Calculations on Cu substituting for Si (Cu_Si) in thortveitite-type scandium disilicate (dopant: Cu, 16.7%) with r2SCAN yield a unit-cell edge length a of 6.501 Å, a b-axis length of 8.583 Å, a lattice parameter c of 4.746 Å, a ⟨dNN⟩ (dopant site, 4-fold coordination) of 1.809 Å and an atomic volume change ΔΩ/Ω0 of 1.604 %.
Calculations on a neutral Ba vacancy (11-fold site) in Ba2SiSSe3 [P21/m] (28-atom cell, from the pure elements) with PBEsol+D3(BJ) (remark: doubtful: it includes the strain energy of another functional's geometry) yield a formation energy of 7.19 eV.
Calculations on Ni substituting for Pd (Ni_Pd) (site 2 of 4) in tetragonal Pd9Cu2Bi intermetallic [No. 123] (site fraction 1/18) with r2SCAN yield an electronic density of states near the Fermi level (within about 0.4 eV) of 0.710 states/eV per atom, a spin polarization around the Fermi energy of -9.74 %, a net spin magnetic moment per cell of 2.543 Bohr magnetons and a maximum local spin moment of 1.174 Bohr magnetons.
With BEEF-vdW, we obtain for the (10-10) surface of trigonal TiTa2Mo6 intermetallic [No. 162] (13.3 Å thin film) (remark: doubtful: it includes the strain energy of another functional's geometry) a γ_surf of 2.80 J/m².